Computed values

GaMg₄Ge₃ (space group Pmm2) by DFT-r2SCAN -> average interband ε₂ between 800 and 2500 nm 17
Ir₃TaTi₂ (space group Pmma) by DFT-r2SCAN -> average interband ε₂ between 800 and 2500 nm 36
Zn₂Ru₂La₂C (space group C2/m) by DFT-r2SCAN -> average interband ε₂ between 800 and 2500 nm 37
RhPt₂Te₆ (space group C2/m) by r²SCAN+rVV10 -> average interband ε₂ between 800 and 2500 nm 17
Y3Al4Sn2 (space group C2/m) by DFT-r2SCAN -> average interband ε₂ between 800 and 2500 nm 23
Sc2GaAl2 (space group Amm2) by DFT-r2SCAN -> average interband ε₂ between 800 and 2500 nm 29
GaPtSc₄O (space group Cmcm) by DFT-r2SCAN -> average interband ε₂ between 800 and 2500 nm 25
FePt5 (space group P-62m) by DFT-r2SCAN -> average interband ε₂ between 800 and 2500 nm 68
VRhIr6 (space group P4/mmm) by DFT-r2SCAN -> average interband ε₂ between 800 and 2500 nm 76
Pd3Au2Zn4 (space group C2/m) by DFT-r2SCAN -> average interband ε₂ between 800 and 2500 nm 26
NiFe₂Mo (space group I-4m2) by DFT-r2SCAN -> average interband ε₂ between 800 and 2500 nm 40
ScMgIn2 (space group P4/mmm) by DFT-r2SCAN -> average interband ε₂ between 800 and 2500 nm 23
Pd₈Te (space group I4/mmm) by DFT-r2SCAN -> average interband ε₂ between 800 and 2500 nm 65
La₅SbTe₄ (space group I4/mmm) by r²SCAN+rVV10 -> average interband ε₂ between 800 and 2500 nm 2.9
Cu₂Mg₃Y (space group P6₃/mmc) by DFT-r2SCAN -> average interband ε₂ between 800 and 2500 nm 44
AuAs₂ (space group C2/c) by DFT-r2SCAN -> average interband ε₂ between 800 and 2500 nm 13